At the DFT-r2SCAN level, Si in Fd-3m (sheared along [11-2] on the (111) plane with hydrostatic pressure held at 8 GPa, remaining stresses relaxed, stress and strain referenced to the hydrostatically compressed crystal) shows a strain along the plane normal under 21% shear of 0.0 %, a strain along the plane normal under 24.5% shear of -0.2 %, a strain along the plane normal under 28% shear of -0.5 %, a strain along the plane normal under 31.5% shear of -0.8 % and a strain along the plane normal under 35% shear of -1.2 %.